When WGeSiO6 (P2) is calculated with PBE, the ρ_calc is 4.267 g/cm3, the average nearest-neighbor distance ⟨d_NN⟩ is 1.705 Å, the a is 4.687 Å, the unit cell dimension b is 6.454 Å, the lattice parameter c is 5.338 Å and the ∠(a, c) of the conventional cell is 113.5 °.

We ran r2SCAN on Mg3SnGe2Si2N8 (P1) and found that its ρ_calc is 4.426 g/cm3, its average nearest-neighbor distance ⟨d_NN⟩ is 1.864 Å, its a is 5.262 Å, its unit cell dimension b is 5.474 Å, its lattice parameter c is 6.583 Å and its mean Sn-site bond distance (CN = 4) is 2.291 Å.

We ran PBE on lead hafnium tin oxide (Pb2HfSnO6) (P4/mmm) and found that its ρ_calc is 9.465 g/cm3, its average nearest-neighbor distance ⟨d_NN⟩ is 2.237 Å, its a is 5.837 Å, its lattice parameter c is 4.159 Å and its mean Sn-site bond distance (CN = 6) is 2.067 Å.

As measured, Ti2O3 (R-3c) has a density of 4.6 g/cm³ (hexagonal, theoretical density) and a = 5.139, c = 13.659 Å (D5_1). When corundum-type Ti2O3 (R-3c) is calculated with PBEsol, the ρ_calc is 4.665 g/cm3, the average nearest-neighbor distance ⟨d_NN⟩ is 2.002 Å, the a is 5.050 Å, the lattice parameter c is 13.90 Å and the mean Ti-site bond distance (CN = 6) is 2.031 Å.

We ran PBEsol on TiYAl2O6 (P4/mmm) and found that its ρ_calc is 4.956 g/cm3, its average nearest-neighbor distance ⟨d_NN⟩ is 1.957 Å, its a is 3.643 Å, its lattice parameter c is 7.241 Å and its mean Ti-site bond distance (CN = 12) is 2.551 Å.

Experiment gives InTe (tetragonal, I4/mcm) a density of 6.29 g/cm³. When InTe (R3m) is calculated with PBE+D3(BJ), the ρ_calc is 5.722 g/cm3, the average nearest-neighbor distance ⟨d_NN⟩ is 2.825 Å, the a is 4.324 Å, the lattice parameter c is 26.07 Å and the min. NN distance for In is 2.789 Å.

When In4ClBr3 (Cmmm) is calculated with PBE, the ρ_calc is 4.921 g/cm3, the average nearest-neighbor distance ⟨d_NN⟩ is 3.395 Å, the a is 7.906 Å, the unit cell dimension b is 15.84 Å, the lattice parameter c is 3.959 Å and the mean In-site bond distance (CN = 14) is 3.655 Å.

When zincblende tin carbide (+0.8% uniaxial strain along [110]) is calculated with PBEsol, the ρ_calc is 6.775 g/cm3, the average nearest-neighbor distance ⟨d_NN⟩ is 2.181 Å, the minimum distance from C to its nearest neighbors is 2.181 Å, the longest C bond length in the first coordination shell is 2.186 Å and the average transverse strain is -0.123 %.

We ran r2SCAN on Pb2NCl (R-3m) and found that its ρ_calc is 8.519 g/cm3, its average nearest-neighbor distance ⟨d_NN⟩ is 2.724 Å, its a is 3.759 Å, its lattice parameter c is 22.17 Å and its mean Cl-site bond distance (CN = 6) is 3.168 Å.

Experimentally, RbBi2 (Fd-3m) has a = 9.609 Å (C15). We ran PBEsol on C15 RbBi2 and found that its ρ_calc is 7.718 g/cm3, its average nearest-neighbor distance ⟨d_NN⟩ is 3.565 Å, its a is 9.534 Å and its mean Rb-site bond distance (CN = 16) is 3.996 Å.

Measurements on GaAs (cubic, F-43m) find a density of 5.32 g/cm³ (298 K). When rocksalt gallium arsenide is calculated with PBEsol, the ρ_calc is 6.391 g/cm3, the average nearest-neighbor distance ⟨d_NN⟩ is 2.659 Å, the a is 5.317 Å and the min. NN distance for Ga is 2.659 Å.

We ran PBE on TaVS5 (C2/m) and found that its ρ_calc is 3.181 g/cm3, its average nearest-neighbor distance ⟨d_NN⟩ is 2.239 Å, its a is 14.07 Å, its unit cell dimension b is 7.784 Å, its lattice parameter c is 7.529 Å and its ∠(a, c) of the conventional cell is 96.61 °.

When strontium hafnium titanium oxide (Sr2HfTiO6) (P4mm) is calculated with PBE, the ρ_calc is 6.223 g/cm3, the average nearest-neighbor distance ⟨d_NN⟩ is 2.143 Å, the a is 4.053 Å, the lattice parameter c is 8.082 Å and the min. NN distance for Ti is 1.877 Å.

When gallium indium oxide (GaIn3O6) (R3) is calculated with LDA, the ρ_calc is 7.292 g/cm3, the average nearest-neighbor distance ⟨d_NN⟩ is 2.030 Å, the a is 5.346 Å, the lattice parameter c is 14.08 Å and the mean In-site bond distance (CN = 6) is 2.174 Å.

When PbMo3C2Ge2 (Cmm2) is calculated with r2SCAN, the ρ_calc is 7.411 g/cm3, the average nearest-neighbor distance ⟨d_NN⟩ is 2.213 Å, the a is 5.971 Å, the unit cell dimension b is 8.660 Å, the lattice parameter c is 5.758 Å and the mean Mo-site bond distance (CN = 2) is 1.967 Å.

Experimentally, Hg (hexagonal) has a density of 14.139 g/cm³ (234 K, solid at melting point). We ran PBEsol on mercury (Hg) (P63/mmc) and found that its ρ_calc is 14.05 g/cm3, its average nearest-neighbor distance ⟨d_NN⟩ is 3.205 Å, its lattice parameter c is 5.203 Å and its mean Hg-site bond distance (CN = 12) is 3.225 Å.